Calculated properties

| Formula | Symmetry | System | Functional | Remark | Result |
|---|---|---|---|---|---|
| LiNbO₂ | P6₃/mmc, no. 194 | - | HSE | - | calculated band gap E_g 2.44 eV |
| (010)-oriented columbite-type MgNb₂O₆ surface | - | - | r²SCAN | - | IP 7.78 eV |
| BaI₄Mg | Pnma, no. 62 | - | HSE | - | calculated band gap E_g 4.36 eV |
| Bi₂MnO₆Ti | P2₁, no. 4 | - | r2SCAN+U | with spin-orbit coupling | energy above the lowest-energy combination of other phases 34 meV per atom |
| WFeGe | F-43m | temperature: 300 | r²SCAN | - | r2SCAN BTE lattice thermal conductivity along c at room temperature 33.81 W/m-K |
| DyNbO₆Ti | P2₁/c, no. 14 | - | r2SCAN with the gap of HSE06, with independent particles | - | k (film, λ = 193 nm) 1.43; Re(ñ) of the film at 193 nm 2.73 |
| Ag₂GeHg₅S₈ | I-4m2, no. 119 | - | r2SCAN+rVV10 | - | ΔE_f -0.19 eV/atom |
| (110)-oriented BIr₃Y surface | Pm-3m, no. 221 | - | r2SCAN+rVV10 | - | γ_surf 2.64 J/m^2 |
| Ge₃Se₄Sr | R3m, no. 160 | - | B3LYP | without LO-TO splitting | maximum zone-center phonon frequency (no LO-TO splitting) 200 1/cm |
| GeO₅Te | C2/c, no. 15 | - | HSEsol | - | calculated band gap E_g 3.93 eV |
| Hf₂N₃Nb₃O₉Ti | P2₁, no. 4 | - | HSE | - | ε_s 30.8 |
| Fe₃O₄ | P4₁, no. 76 | - | r2SCAN+U with independent particles and r2SCAN+U's gap, where absorption reaches 1 per μm | by direct transitions alone, 0.10 eV above the indirect gap | optical absorption edge taken at α = 1 μm⁻¹ 1.16 eV |
| Lu5In5Te8Se2 | R-3m | (0001) surface | r²SCAN | - | IP 3.13 eV |
| HoIrOs₃P₁₂ | R-3, no. 148 | temperature: 300 | Boltzmann equation in r2SCAN | - | r2SCAN average phonon linewidth-to-frequency ratio at room temperature 2.3 %; off-diagonal share of the lattice thermal conductivity at room temperature from r2SCAN Boltzmann transport 5.69 % |
| stannite Ag₂S₄SnZn | - | - | r²SCAN | - | ΔE_f -0.48 eV/atom |
| HgIn₄Te₃ | P2/c, no. 13 | - | anisotropic Eliashberg theory in r2SCAN | - | superconducting transition temperature from anisotropic Eliashberg theory with the r2SCAN functional 2.2 K |
| C₂MgSi₂ | R-3m, no. 166 | - | HSE | - | ΔE_f -0.11 eV/atom |
| Be₂PtS₃ | P-4m2, no. 115 | - | HSE | - | volume 15.8 Å3/atom |
| Ba₂SeSn₄Te₅ | P-3m1, no. 164 | - | TASK | - | calculated E_g^dir − E_g (TASK) 0.00 eV |
| Cs₂Hf₂KMo₂N₈Rb | P2₁, no. 4 | - | HSE | - | ΔE_f -0.76 eV/atom |
| MgN₃V₂ | R-3m, no. 166 | - | r²SCAN | - | ΔE_f -1.20 eV/atom |
| DyMg₇ | I4/mmm, no. 139 | - | r²SCAN | - | density 2.89 g/cc; energy above the lowest-energy combination of other phases 10 meV per atom; total density of states (TDOS) at E_F 0.48 per eV per atom |
| InTe₄Tl₃ | I-42m, no. 121 | - | r2SCAN+rVV10 | - | bulk modulus 27 GPa |
| O₆Se₂Si | Pa-3, no. 205 | window: 120 400 | r2SCAN+rVV10 | - | position of the strongest Raman peak between 120 and 400 cm⁻¹ 272 1/cm; scattering efficiency S of the strongest band at Raman shifts from 120 to 400 cm⁻¹ 55.6 10⁻⁹ per cm and steradian; total Raman dS/dΩ (non-LO modes, 120–400 cm⁻¹) 109.4 10⁻⁹ per cm and steradian; Raman area ratio A_peak/A_total (strongest peak within 120–400 cm⁻¹ over full spectrum) 6 %; highest Γ-point phonon frequency without LO–TO splitting 900 1/cm |
| Al₂N₄SiZn | Pmn2₁, no. 31 | temperature: 300, grain: 20 | Boltzmann equation in r2SCAN | - | r2SCAN BTE lattice thermal conductivity at room temperature, averaged over x, y and z 65.66 W/m-K; 300 K lattice thermal conductivity (LTC) in the lowest-κ direction from r2SCAN Boltzmann transport calculations 59.00 W/m-K; max/min LTC anisotropy at room temperature (DFT-r2SCAN + BTE) 1.20; mean relative phonon linewidth at room temperature (BTE, r2SCAN) 0.47 %; off-diagonal share of the lattice thermal conductivity at room temperature from r2SCAN Boltzmann transport 0.33 %; average lattice thermal conductivity at room temperature for a grain size of 20 nm (r2SCAN) 8.1 W/m-K |
| CaIr₄Sb₁₀Sn₂ | P1, no. 1 | - | r²SCAN | - | bulk modulus 104 GPa |
| HNa₃Te | P6₃/mmc, no. 194 | - | r²SCAN | - | calculated band gap E_g 3.20 eV |
| AlGaO₆Te | P4₂nm, no. 102 | - | r²SCAN | - | volume 10.0 Å3/atom |
| Sr2AlNbO6 | Fm-3m | temperature: 600 | r²SCAN | - | largest eigenvalue of κ_lat (r2SCAN, phonon BTE, T = 600 K) 4.51 W/m-K; average LTC at 600 K excluding isotope scattering, from r2SCAN Boltzmann transport calculations 4.52 W/m-K; 4-phonon to total scattering rate ratio for heat-carrying modes (phonon BTE, r2SCAN, 600 K) 26.0 %; phonon mean-free-path at a normalised accumulated thermal conductivity of 0.5 at 600 K (Peierls–Boltzmann equation, r²SCAN) 2.1 nm; κ_L along a at 600 K (BTE, r2SCAN) 4.51 W/m-K; lattice thermal conductivity along the b axis at 600 K (BTE, r2SCAN) 4.51 W/m-K |
| GdNbO₄ | C2/c, no. 15 | - | r²SCAN | - | phonon mean-free-path at a normalised accumulated thermal conductivity of 0.5 at room temperature (Peierls–Boltzmann equation, r²SCAN) 18.9 nm; 4-phonon to total scattering rate ratio for heat-carrying modes (phonon BTE, r2SCAN, 300 K) 8.8 %; lattice heat conductivity over linear thermal expansivity (λ_lat/α) at room temperature with the r2SCAN functional 0.44 MW/m |
| Cu₂O | Fd-3m, no. 227 | temperature: 600, bands: hse06, doping: 21 | Boltzmann transport at a constant relaxation time (r2SCAN's bands fitted to HSE06's, with spin-orbit coupling) | - | thermopower at 600 K for hole doping of 10²¹ cm⁻³ within the constant scattering time approximation 139 uV/K; hole conductivity effective mass at p = 10²¹ cm⁻³ and 600 K 1.73 m0; p-type Fermi surface complexity factor N_v*K* (10²¹ cm⁻³, 600 K) 2.0; peak thermoelectric power factor (PF) for holes at 600 K with a constant relaxation time of 10 fs 31.3 μW/(cm K²); doping-optimized p-type power factor along the most favorable axis at 600 K for a 10 fs scattering time 31.3 μW/(cm K²); peak σS² along the most favourable axis relative to σS² along the least favourable axis at equal p-type doping (600 K) 1.0 |
| LiTiIrSn | F-43m | - | r2SCAN+rVV10 | - | density 9.92 g/cc; energy above the lowest-energy combination of other phases -87 meV per atom; crystal binding energy relative to isolated atoms 5.16 eV/atom |